Compound  Space group  System  Method  Remark  Result
tetragonal SrTiO3  I4/mcm  Os on Ti's site, charge +3, spin 1/2, about C1 symmetry, nucleus: O with 1 Os at 1.82 Å, 1 Ti at 2.21 Å and 2 Sr at 2.75 to 2.80 Å, 1.82 Å from the atom with the most spin  DD-PBE0 on HSE06 geometries  some of the distortion may be the host's own  ¹⁷O A_iso 1.42 MHz; ¹⁷O anisotropic HFCC A_aniso (A∥ = A_iso + 2A_aniso) -1.95 MHz; ¹⁷O quadrupolar coupling constant C_Q -1.32 MHz; atomic spin population (Voronoi partitioning) -0.021 electrons
NH2NH on chd-precovered Ru(0001) (1.3 chd/nm²)  -  1.59 nm² cell, chd: 1,3-cyclohexadiene  optB88-vdW//rev-vdW-DF2  the same calculation in rev-vdW-DF2 missed its lab check on clean surfaces; the search may have missed a lower arrangement of the layer  E_f (vs. NH3(g), H2(g)) 0.32 eV